Simulation summary

cassiterite (SnO2), In-for-Sn substitution neighboring a Sb-for-Sn substitution, charge 0, atom: Sb with 6 O at 1.96 to 2.01 Å, part of the defect / r²SCAN ΔSCF (remark: such values missed their lab check, which had only other elements) / Sb 3d binding energy minus that of antimony substituting for tin in charge state +1: -0.50 eV / initial-state contribution to the Sb 3d core-level shift relative to substitutional Sb on the Sn site in charge state +1: -0.52 eV / core-hole screening contribution to the Sb 3d binding-energy shift with respect to substitutional Sb_Sn with charge +1: 0.02 eV
diamond cubic Si [Fd-3m], substitutional Ge neighboring substitutional Sb, charge +1, atom: Sb with 3 Si at 2.55 Å and 1 Ge at 2.60 Å, part of the defect / r²SCAN ΔSCF (remark: such values missed their lab check, which had only other elements; one k-point can split like atoms by about 0.3 eV) / Sb 3d binding energy minus that of antimony substituting for silicon in charge state +1: -0.04 eV / initial-state contribution to the Sb 3d core-level shift relative to substitutional Sb on the Si site in charge state +1: -0.02 eV / core-hole screening contribution to the Sb 3d binding-energy shift with respect to substitutional Sb_Si with charge +1: -0.02 eV
cubic Y2O3, Sb-for-Y substitution, charge 0, on the Y site with 6 O at 2.28 Å, atom: Sb with 6 O at 2.14 to 2.52 Å, part of the defect / PBEsol ΔSCF on r²SCAN geometries (remark: such values missed their lab check, which had only other elements) / Sb 3d binding energy minus that of antimony substituting for yttrium in charge state +2: -1.35 eV
wurtzite GaN [P63mc], Sb-for-Ga substitution, charge 0, atom: Sb with 4 N at 2.09 to 2.67 Å, part of the defect / HSE06 ΔSCF on r²SCAN geometries (remark: such values missed their lab check, which had only other elements) / Sb 3d binding energy minus that of antimony substituting for gallium in charge state +2: -2.21 eV
hexagonal La2O3 [P-3m1], Sb-for-La substitution, charge 0, atom: Sb with 4 O at 2.05 to 2.14 Å, part of the defect / HSE06 ΔSCF on r²SCAN geometries (remark: such values missed their lab check, which had only other elements) / Sb 3d binding energy minus that of antimony substituting for lanthanum in charge state +2: -0.62 eV